First-principles data

Q: What does optB86b-vdW give for dhcp lanthanum metal (space group P63/mmc)?
A: The La spin moment is 0.00 μ_B.